formula  space group  system  theory  result
CH<sub>6</sub>F<sub>6</sub>N<sub>3</sub>As  R-3m  at 1.5 GPa  HSE06+D3(BJ)  lowest optical phonon frequency at Γ (imaginary shown as negative) 58.38 cm-1
C<sub>4</sub>H<sub>12</sub>P<sub>10</sub>S<sub>8</sub>  P-1  -  rVV10  lowest optical phonon frequency at Γ (imaginary shown as negative) 49.30 cm-1
Ti<sub>3</sub>CrTe<sub>6</sub>  R-3  -  PET-OMat-S (machine-learned potential)  lowest optical phonon frequency at Γ (imaginary shown as negative) 65.30 cm-1
BaLaBiZrO6  R3  -  SevenNet-0 (machine-learned potential)  lowest optical phonon frequency at Γ (imaginary shown as negative) 79.16 cm-1
Bi6O8S  R-3  -  SevenNet-l3i5 (machine-learned potential)  lowest optical phonon frequency at Γ (imaginary shown as negative) 11.42 cm-1
Co2FePd  P4/nmm  -  r²SCAN  lowest optical phonon frequency at Γ (imaginary shown as negative) 91.03 cm-1
CoInAl2  Cmcm  -  GGA-PBEsol  lowest optical phonon frequency at Γ (imaginary shown as negative) 88.47 cm-1
Sb<sub>2</sub>RuTiO<sub>6</sub>  C2/m  -  GGA-PBEsol  lowest optical phonon frequency at Γ (imaginary shown as negative) -402.6 cm-1
TaMoNi<sub>12</sub>Ga<sub>2</sub>  I4/mmm  -  MACE-MPA-0 (machine-learned potential)  lowest optical phonon frequency at Γ (imaginary shown as negative) 105.6 cm-1
Ir4Rh4Zn4Al3Ge  P-42m  -  PET-OMAD-S (machine-learned potential)  lowest optical phonon frequency at Γ (imaginary shown as negative) 96.51 cm-1
MgO<sub>4</sub>  P2/m  -  BEEF-vdW  lowest optical phonon frequency at Γ (imaginary shown as negative) 31.21 cm-1
ordered Hf<sub>0.5</sub>Zr<sub>0.5</sub>STe  -  two-dimensional (2D) nanosheet, +0.5% uniaxial strain in its plane, at right angles to a shortest lattice vector  GGA-PBEsol  lowest optical phonon frequency at Γ (imaginary shown as negative) 62.18 cm-1
Li<sub>2</sub>ZnSiTe<sub>4</sub>  I-4  -  r²SCAN  lowest optical phonon frequency at Γ (imaginary shown as negative) 47.65 cm-1
ordered In<sub>0.6</sub>Al<sub>0.4</sub>P<sub>0.8</sub>As<sub>0.2</sub>  R3m  -  GFN1-xTB (tight binding)  lowest optical phonon frequency at Γ (imaginary shown as negative) 21.76 cm-1
Sr<sub>2</sub>IrO<sub>4</sub>  P2/m  -  GGA-PBEsol  lowest optical phonon frequency at Γ (imaginary shown as negative) 64.51 cm-1
IrNi2Si4  R-3m  -  GFN1-xTB (tight binding)  lowest optical phonon frequency at Γ (imaginary shown as negative) 62.00 cm-1
YCu<sub>3</sub>Al<sub>2</sub>  Cmmm  -  PET-OMat-S (machine-learned potential)  lowest optical phonon frequency at Γ (imaginary shown as negative) 87.50 cm-1
Mo<sub>2</sub>InC  R3m  -  PET-OMAD-S (machine-learned potential)  lowest optical phonon frequency at Γ (imaginary shown as negative) 88.50 cm-1
4H-Ge  P6<sub>3</sub>/mmc  +1.5% shear strain between [0001] and [11-20]  GFN1-xTB (tight binding)  lowest optical phonon frequency at Γ (imaginary shown as negative) 41.50 cm-1
Sc<sub>3</sub>CuO  Cmcm  -  MACE-MPA-0 (machine-learned potential)  lowest optical phonon frequency at Γ (imaginary shown as negative) 78.77 cm-1
Mn<sub>5</sub>Co  Amm2  -  PET-OMat-S (machine-learned potential)  lowest optical phonon frequency at Γ (imaginary shown as negative) 141.0 cm-1
W4AuGeC2  P-6m2  -  HSE  lowest optical phonon frequency at Γ (imaginary shown as negative) 57.51 cm-1
Cr<sub>7</sub>Pt  I4/mmm  -  MACE-MPA-0 (machine-learned potential)  lowest optical phonon frequency at Γ (imaginary shown as negative) 114.9 cm-1
FePdSe<sub>4</sub>  P2<sub>1</sub>/c  -  PET-OMat-S (machine-learned potential)  lowest optical phonon frequency at Γ (imaginary shown as negative) 88.82 cm-1
SbIn<sub>3</sub>Se<sub>6</sub>  P2<sub>1</sub>/m  -  SevenNet-l3i5+D3(BJ) (machine-learned potential)  lowest optical phonon frequency at Γ (imaginary shown as negative) 24.12 cm-1
Au<sub>2</sub>Cu<sub>3</sub>NiGa<sub>2</sub>  Amm2  -  GGA-PBEsol  lowest optical phonon frequency at Γ (imaginary shown as negative) 29.55 cm-1
CaSc<sub>2</sub>Pt<sub>3</sub>  P4/mmm  -  MACE-MPA-0 (machine-learned potential)  lowest optical phonon frequency at Γ (imaginary shown as negative) 51.69 cm-1
ZrPd2O6  P-31m  -  GGA-PBEsol  lowest optical phonon frequency at Γ (imaginary shown as negative) 194.6 cm-1
Hg<sub>3</sub>Zn<sub>3</sub>Se<sub>5</sub>Te  P3m1  -  SevenNet-l3i5 (machine-learned potential)  lowest optical phonon frequency at Γ (imaginary shown as negative) 18.18 cm-1
Ge<sub>8</sub>H<sub>26</sub>Al<sub>2</sub>N<sub>4</sub>  P-1  -  rVV10  lowest optical phonon frequency at Γ (imaginary shown as negative) 19.54 cm-1
CsMg<sub>3</sub>ZnPAs<sub>2</sub>  Pmm2  -  GGA-PBEsol  lowest optical phonon frequency at Γ (imaginary shown as negative) 31.83 cm-1; lowest photon energy hν with α ≥ 10 μm⁻¹ 2.232 eV; reflectance R at λ = 589 nm 33.46 %; index of refraction n for 589 nm light 3.704; k at 589 nm 0.371; index of refraction n for 193 nm light 0.988
PtCuAl<sub>6</sub>  P-6m2  -  PET-OMat-S (machine-learned potential)  lowest optical phonon frequency at Γ (imaginary shown as negative) -197.3 cm-1